First-principles data

crystal; space group; theory; result
CsEuBr3; Pnma; r2SCAN+rVV10; "mean Bader charge (Cs) 0.86 e; mean Bader charge (Eu) 1.53 e; mean Bader charge (Br) -0.79 e"
ScRuRhSb; F-43m, cubic; r²SCAN; "absorption of a small sphere in water (400 to 700 nm) 9.5 μm²/μm³; absorption of a small sphere in water (700 to 1350 nm) 3.3 μm²/μm³"
HfFeAl; Amm2; r²SCAN; resistivity times mean free path along worst axis 63.5 ×10⁻¹⁶ Ω m²
Pd7Ag; Fm-3m; r²SCAN; net magnetic moment 0.25 μB/atom
MnRhTiS4; Cm, monoclinic; r²SCAN; calculated band gap 0.00 eV
Ca5(O2)(PO4)3; P6_3/m, hexagonal; r²SCAN; "magnetisation 0.044 T; spin polarisation at Fermi level -100 %"
Sr2MgPd4As3; P-4m2, tetragonal; r²SCAN; "colour CIELAB (L*) 76; colour CIELAB (a*) -5; colour CIELAB (b*) 20; colour CIELAB (C*) 20"
Tl4Sc3PaTe8; R-3m, rhombohedral; r2SCAN+rVV10; states at Fermi level with spin-orbit coupling 0.31 per eV per atom
Mg2Pt2Ge; C2/c, monoclinic; r²SCAN; states at Fermi level with spin-orbit coupling 0.36 per eV per atom
K3TlCr2O8; P-3m1, trigonal; r2SCAN shifted to the HSE06 gap; "refractive index at long wavelengths 1.97; electronic permittivity 3.89; refractive index at 589 nm 2.07; birefringence at long wavelengths 0.012; birefringence at 589 nm 0.002; Abbe number 12"
Y5Ni2In; I4/mcm; r²SCAN; volume 24.9 Å³/atom
Zr3VZn8; R3m, rhombohedral; r²SCAN; "states at the Fermi level per eV per atom of its element (Zr 4d) 0.74; states at the Fermi level per eV per atom of its element (V 3d) 0.49; states at the Fermi level per eV per atom of its element (Zn 3d) 0.010"